Compound, Space group, Theory, Remark, Largest single-site spin moment (m_max) [μB], observed
alpha-MnSO₄, -, PBE+U, -, 4.697, "ordered moment 4.8 μB (orthorhombic, for Mn, 4.2 K)"
RuCoO₃, R3c, DFT (PBE), not the ground state; doubtful, 2.149, -